SevenNet-0 (machine-learned potential) run on potassium difluorophosphate [Pnma, no. 62], neutral Oᵢ, 24-atom host supercell, chemical potentials taken from the elemental phases finished: formation energy = 1.80 eV
GGA-PBEsol run on Sc5CuZn4 [P4/mmm], (101) surface, 9.6 Å film finished: work function = 3.61 eV